First-principles data

Formula; Symmetry; Case; Method; Remark; Result; experiment
ordered Mg0.25Hg0.75S; P-43m; -; HSE06 hybrid DFT; -; "lattice constant a 5.855 Å; density 6.240 g/cm^3; mean nearest-neighbour distance 2.499 Å"; -
O6SnY2Zn; C2/m; 2.5 GPa; r2SCAN meta-GGA; -; "lattice constant a 9.747 Å; lattice parameter b 5.495 Å; cell parameter along the c axis 5.448 Å; density 6.223 g/cm^3; mean nearest-neighbour distance 2.066 Å; shortest Y nearest-neighbour distance 2.185 Å"; -
S7SeSn2Ta2; P3m1; 2 GPa; r²SCAN+D3(BJ); -; "lattice constant a 3.506 Å; cell parameter along the c axis 23.08 Å; density 6.100 g/cm^3; mean nearest-neighbour distance 2.513 Å; shortest Ta nearest-neighbour distance 2.478 Å; first-shell Ta bond distance (max.) 2.597 Å"; -
zinc-blende MgTe; -; -; r2SCAN meta-GGA; -; "lattice constant a 6.460 Å; density 3.742 g/cm^3; mean nearest-neighbour distance 2.797 Å; shortest Te nearest-neighbour distance 2.797 Å; first-shell Te bond distance (max.) 2.797 Å"; "a = 6.42 Å (zincblende); MgTe (wurtzite, P63mc): density = 3.85 g/cm³"
Co3SiU2; P6_3/mmc; +3.6% (0001) biaxial strain; DFT (PBEsol); -; "lattice constant a 5.218 Å; cell parameter along the c axis 7.245 Å; density 13.23 g/cm^3; mean nearest-neighbour distance 2.454 Å; shortest Co nearest-neighbour distance 2.363 Å; first-shell Co bond distance (max.) 2.923 Å"; unstrained Co3SiU2 (MgZn2 type, P63/mmc): a = 5.139, c = 7.585 Å
CuIn5Pd4; P3m1; +1% (0001) biaxial strain; r2SCAN meta-GGA; -; "lattice constant a 3.261 Å; cell parameter along the c axis 20.44 Å; density 9.380 g/cm^3; mean nearest-neighbour distance 2.712 Å; shortest In nearest-neighbour distance 2.688 Å; first-shell In bond distance (max.) 2.777 Å"; -
Ba2NbMoO6; Fm-3m; at 10 GPa; DFT (PBEsol); not the ground state; "lattice constant a 7.956 Å; density 7.378 g/cm^3; mean nearest-neighbour distance 2.151 Å"; -
Co4Ni; Immm; -2% (100) biaxial strain; DFT (PBEsol); -; "lattice constant a 2.472 Å; lattice parameter b 3.415 Å; cell parameter along the c axis 11.96 Å; density 9.684 g/cm^3; mean nearest-neighbour distance 2.381 Å; shortest Ni nearest-neighbour distance 2.390 Å"; -